DFT results

| formula | symmetry | case | theory | remark | wire-grid transmittance at 365 nm [%] | film's refractive index n at 365 nm | film's extinction coefficient k at 365 nm |
|---|---|---|---|---|---|---|---|
| SrCdZnSb2 | P3m1 | gap: HSE06, wavelength: 365, period: 100, width: 30, height: 150 | an index that was given by hand | with an index that was given by hand | 58 | 4.01 | 2.50 |